Calculated properties

- V_O near the SiO$_2$/Si(111) interface, 0.6 Å deep in the a-SiO$_2$ layer measured from interface 1, bonded to 2 Si: HSE06 hybrid DFT (remark: one site in one model; one charge is only metastable; this method missed its lab check; includes rebonding) unrelaxed charge transition level (+1 → 0, initial-state geometry) with respect to the valence band top of Si 0.81 eV, E$_{rel}$ (q: +1 → 0, after the vertical transition) 1.69 eV, ΔQ between the relaxed geometries of charge states +1 and 0 10.2 amu^½ Å